DFT results

Q: What does LAK on r2SCAN geometries give for an O atom (bonded to 2 In and 1 Ga; 3.43 Å from the defect) at interstitial H (charge +1; as a hydroxyl; nearest metals In at 2.7 Å, In at 2.7 Å, In at 2.9 Å, Ga at 2.9 Å and In at 3.0 Å) in amorphous ternary oxide containing indium and gallium in a mole ratio of 1 to 1 (remark: such values missed their lab check; a learned potential made the glass)?
A: The ¹⁷O C_Q is 4.46 MHz.

Task: estimate the DFT-r2SCAN result for an O atom (bonded to 1 Ga and 2 Zn; 2.94 Å from the defect) at an O vacancy (charge 0; the missing O was bonded to 1 Ga and 2 Zn; nearest metals Zn at 1.4 Å, Ga at 1.5 Å, Zn at 2.2 Å, Ga at 3.2 Å and Ga at 3.5 Å) in amorphous ternary oxide containing gallium and zinc in a mole ratio of 1 to 2 (remark: such values missed their lab check; a learned potential made the glass; the sign means little, as η is near 1).
Answer: ¹⁷O C_Q -4.01 MHz and EFG asymmetry parameter η 0.96

Q: What does LAK on r2SCAN geometries give for an O atom (bonded to 2 In and 1 Ga; 2.87 Å from the defect) at interstitial H (charge +1; as a hydroxyl; nearest metals Zn at 2.3 Å, Zn at 2.4 Å, Zn at 2.8 Å, In at 2.9 Å and Zn at 2.9 Å) in amorphous In-Ga-Zn oxide (In:Ga:Zn = 4:2:3) (remark: such values missed their lab check; a learned potential made the glass)?
A: The ¹⁷O C_Q is 3.83 MHz.

Task: estimate the DFT-r2SCAN result for an O atom (bonded to 3 In and 1 Ga; 2.57 Å from the defect) at an O vacancy holding two H (charge +2; as one H on metal and a hydroxyl; the missing O was bonded to 4 In; nearest metals In at 2.0 Å, In at 2.3 Å, In at 2.4 Å, In at 2.7 Å and In at 3.6 Å) in non-crystalline In–Ga–Zn oxide with [In]:[Ga]:[Zn] = 2:1:1 (remark: such values missed their lab check; a learned potential made the glass).
Answer: ¹⁷O C_Q -2.34 MHz and EFG asymmetry parameter η 0.56

Q: What does HSE06 on r2SCAN geometries give for an O atom (bonded to 2 In and 1 Ga; 2.87 Å from the defect) at an O vacancy holding one H (charge +1; as H on metal; the missing O was bonded to 2 In and 2 Zn; nearest metals Zn at 2.0 Å, In at 2.1 Å, In at 2.4 Å, Zn at 2.6 Å and Zn at 3.1 Å) in non-crystalline In–Ga–Zn oxide with [In]:[Ga]:[Zn] = 3:1:1 (remark: such values missed their lab check; a learned potential made the glass)?
A: The ¹⁷O C_Q is 1.97 MHz.

Q: What does DFT-r2SCAN give for an O atom (bonded to 4 Zn; 2.74 Å from the defect) at interstitial H (charge -1; as H on metal; nearest metals Zn at 1.6 Å, Zn at 1.7 Å, Zn at 3.0 Å, Ga at 3.1 Å and Zn at 3.2 Å) in amorphous form of InGaZnO<sub>4</sub> (remark: such values missed their lab check; a learned potential made the glass; usually not the lowest form at this charge)?
A: The ¹⁷O C_Q is -1.97 MHz and the EFG asymmetry parameter η is 0.35.

Task: estimate the DFT-r2SCAN result for an O atom (of a hydroxyl; neighbours Zn at 2.11 Å (which has 4 O), In at 2.28 Å (5 O), In at 2.48 Å (5 O); H at 0.982 Å; 0.98 Å from the defect) at interstitial H (charge +1; as a hydroxyl; nearest metals In at 2.5 Å, Zn at 2.7 Å, In at 2.8 Å, Ga at 2.9 Å and In at 3.1 Å) in amorphous In-Ga-Zn oxide (In:Ga:Zn = 2:1:2) (remark: such values missed their lab check; a learned potential made the glass).
Answer: ¹⁷O C_Q -4.76 MHz and EFG asymmetry parameter η 0.52

Q: What does LAK on r2SCAN geometries give for an O atom (bonded to 1 In, 1 Ga and 1 Zn at 1.85 to 2.10 Å) in non-crystalline In–Ga–Zn oxide with [In]:[Ga]:[Zn] = 5:1:3 (quenched sample no. 4, free of defects) (remark: such values missed their lab check; a learned potential made the glass)?
A: The ¹⁷O C_Q is 4.43 MHz.

Q: What does r2SCAN with semicore states give for an O atom (bonded to 3 In and 1 Ga at 1.93 to 2.35 Å) in non-crystalline In–Ga–Zn oxide with [In]:[Ga]:[Zn] = 5:1:6 (quenched sample no. 4, free of defects) (remark: such values missed their lab check; a learned potential made the glass)?
A: The ¹⁷O C_Q is -2.19 MHz.

Q: What does DFT-r2SCAN give for an O atom (bonded to 2 In and 1 Ga; 3.24 Å from the defect) at an O vacancy holding two H (charge 0; as two H on metals; the missing O was bonded to 1 In and 2 Ga; nearest metals Ga at 1.8 Å, In at 2.1 Å, Ga at 2.5 Å, Zn at 3.3 Å and Ga at 3.4 Å) in non-crystalline In–Ga–Zn oxide with [In]:[Ga]:[Zn] = 2:3:1 (remark: such values missed their lab check; a learned potential made the glass)?
A: The ¹⁷O C_Q is 5.31 MHz and the EFG asymmetry parameter η is 0.26.

Task: estimate the HSE06 on r2SCAN geometries result for an O atom (bonded to 1 In and 2 Ga; 2.86 Å from the defect) at interstitial H (charge -1; as a hydroxyl; nearest metals Ga at 2.4 Å, Ga at 2.5 Å, In at 2.6 Å, Ga at 2.7 Å and In at 2.9 Å) in amorphous In-Ga-Zn oxide (In:Ga:Zn = 1:4:1) (remark: such values missed their lab check; a learned potential made the glass; metals trap two of the electrons, and in HSE06 such forms are almost never as stable as charge +1; includes a lasting rearrangement of the glass).
Answer: ¹⁷O C_Q 4.48 MHz

Q: What does DFT-r2SCAN give for an O atom (bonded to 2 Ga and 1 Zn; 3.07 Å from the defect) at an O vacancy (charge 0; the missing O was bonded to 1 In and 3 Ga; nearest metals Ga at 1.4 Å, Ga at 1.5 Å, Ga at 2.4 Å, In at 2.4 Å and Ga at 3.2 Å) in non-crystalline In–Ga–Zn oxide with [In]:[Ga]:[Zn] = 1:3:2 (remark: such values missed their lab check; a learned potential made the glass; the sign means little, as η is near 1)?
A: The ¹⁷O C_Q is -4.22 MHz and the EFG asymmetry parameter η is 0.99.

Q: What does HSE06 on r2SCAN geometries give for an O atom (bonded to 1 In, 1 Ga and 1 Zn; 3.39 Å from the defect) at interstitial H (charge +1; as a hydroxyl; nearest metals In at 2.5 Å, In at 2.6 Å, Zn at 2.7 Å, In at 2.8 Å and Zn at 2.8 Å) in amorphous In-Ga-Zn oxide (In:Ga:Zn = 1:1:2) (remark: such values missed their lab check; a learned potential made the glass)?
A: The ¹⁷O C_Q is 4.27 MHz.

Q: What does LAK on r2SCAN geometries give for an O atom (neighbours Ga at 1.78 Å (which has 4 O), Ga at 1.82 Å (4 O); 2.53 Å from the defect) at interstitial H (charge -1; as H on metal; nearest metals Ga at 1.6 Å, Ga at 2.2 Å, Ga at 2.5 Å, Ga at 2.6 Å and Ga at 3.2 Å) in amorphous form of Ga<sub>2</sub>O<sub>3</sub> (remark: such values missed their lab check; a learned potential made the glass; usually not the lowest form at this charge; includes a lasting rearrangement of the glass; the sign means little, as η is near 1)?
A: The ¹⁷O C_Q is -4.53 MHz and the EFG asymmetry parameter η is 0.86.

Task: estimate the HSE06 on r2SCAN geometries result for an O atom (bonded to 3 Ga; 2.87 Å from the defect) at an O vacancy (charge 0; the missing O was bonded to 2 Ga and 2 Zn; nearest metals Ga at 1.5 Å, Ga at 1.7 Å, Zn at 2.5 Å, Zn at 2.6 Å and Ga at 3.3 Å) in amorphous ternary oxide containing gallium and zinc in a mole ratio of 5 to 1 (remark: such values missed their lab check; a learned potential made the glass).
Answer: ¹⁷O C_Q 4.13 MHz

Q: What does LAK on r2SCAN geometries give for an O atom (bonded to 1 Ga and 2 Zn; 3.68 Å from the defect) at an O vacancy (charge +2; the missing O was bonded to 1 Ga and 2 Zn; nearest metals Ga at 1.8 Å, Zn at 2.1 Å, Zn at 2.2 Å, Ga at 3.2 Å and Zn at 3.5 Å) in amorphous Ga-Zn oxide (Ga:Zn = 1:1) (remark: such values missed their lab check; a learned potential made the glass)?
A: The ¹⁷O C_Q is 3.98 MHz.